DFT results

Compound; Space group; Case; Theory; Remark; Surface energy σ [J m-2]
TaNb2Mo5; I4/mmm, #139; (100) surface plane, 4.5 Å film; DFT (r2SCAN); -; 2.9
wurtzite-derived orthorhombic zinc tin nitride; Pna2_1, #33; (100) surface plane, 8.8 Å film; DFT (PBEsol); -; 1.6
ordered Ga0.4Al0.6P0.2As0.8; R3m, #160; (11-20) surface plane, 8.0 Å film; DFT (PBEsol); -; 0.8
SrVZnF6; P312, #149; (11-20) surface plane, 8.1 Å film; vdW-DF-cx; doubtful: it includes the strain energy of another functional's geometry; 0.8
AgAl3; Pmmn, #59; (010) surface plane, 8.0 Å film; DFT (r2SCAN); -; 1.1
Cu2HfS2Se; C2/m; (001) surface, 13.3 Å film; r2SCAN+SOC; doubtful: it includes the strain energy of another functional's geometry; 0.4
ordered Mg0.5Cd0.5Te; R3m, #160; (11-20) surface plane, 4.6 Å film; HSE12; doubtful: it includes the strain energy of another functional's geometry; 0.2
Y3ZnGa2; P-3m1, #164; (10-10) surface plane, 4.3 Å film; DFT (r2SCAN); -; 1.2
Na2LiPSe4; I-4, #82; (100) surface plane, 10.7 Å film; hybrid DFT (HSE06); -; 0.2
CaRhSb2; P4/nmm, #129; (100) surface plane, 10.8 Å film; DFT (PBEsol); -; 0.8
HfTa3WC5; I4mm; (110) surface, 6.7 Å film; HSE12s; doubtful: it includes the strain energy of another functional's geometry; 1.6
HfTi2SiC4; P3m1, #156; (11-20) surface plane, 8.4 Å film; PET-MAD-S 1.6 (machine-learned potential); -; 2.0
D024 TiPt3; P63/mmc; (0001) surface, 6.7 Å film; optB88-vdW; doubtful: it includes the strain energy of another functional's geometry; 2.0
La4Ag2O; I4/mmm, #139; (100) surface plane, 12.4 Å film; WC; doubtful: it includes the strain energy of another functional's geometry; 1.0
L21 VNi2Al; -; (110) surface plane, 10.1 Å film; DFT (r2SCAN); -; 2.1
TiAu2Zn2; Cmcm, #63; (010) surface plane, 8.6 Å film; DFT (r2SCAN); -; 1.2
Mg3Pd2In; P4/mmm, #123; (110) surface plane, 6.6 Å film; rev-vdW-DF2; doubtful: it includes the strain energy of another functional's geometry; 1.0
BaAu2SiSe4; I222, #23; (001) surface plane, 12.4 Å film; r2SCAN+rVV10; doubtful: it includes the strain energy of another functional's geometry; 0.4
Lu2Pt; Pnma, #62; (010) surface plane, 4.6 Å film; DFT (r2SCAN); -; 0.9
V2RhGa; I4/mmm; (100) surface, 8.2 Å film; PET-OMat-S (machine-learned potential); -; 2.0
TlSe-type InGaTe2; I4/mcm; (100) surface, 16.5 Å film; hybrid DFT (HSE06); doubtful: it includes the strain energy of another functional's geometry; 0.1
GaSn2Sb; I-42d; (110) surface, 9.0 Å film; hybrid DFT (HSE06); doubtful: it includes the strain energy of another functional's geometry; 0.6
LiAuH2; R-3m; (11-20) surface, 11.0 Å film; DFT (PBEsol); -; 0.4
Y4N2S2Se; C2/m; (010) surface, 5.7 Å film; DFT (PBEsol); -; 1.3